Simulation summary

Q: What does r²SCAN+rVV10 give for SrCa3Ge2 (space group Pmc21)?
A: The atomic volume is 28.8 Å^3/atom.

Q: What does r²SCAN+D3(BJ)-ATM give for Ti3AgS6 (space group R-3)?
A: The atomic volume is 19.1 Å^3/atom.